Within r2SCAN, interstitial O near the interface of orthorhombic Hf0.5Zr0.5O2(100) on amorphous SiO2 (0.5 Å into the amorphous SiO2 from interface 2, bonded to 1 O + 1 Zr at charge 0, bonded to 1 Hf + 1 Si + 1 Zr at charge -2) (remark: one site in one model; the same calculation in HSE06 missed its lab check) is found to have a trap level Et(0/-2) referenced to EV of orthorhombic Hf0.5Zr0.5O2 of 0.87 eV. an O vacancy with added Cl near the interface of orthorhombic Hf0.5Zr0.5O2(100) on amorphous Al2O3 (in the amorphous Al2O3, 0.0 Å away from interface 1) was studied in HSE06 (remark: one site in one model; involves a charge at which the stack's own anions bond to each other; this method missed its lab check), where its trap level Et(+3/+2) referenced to EV of orthorhombic Hf0.5Zr0.5O2 equals 0.59 eV.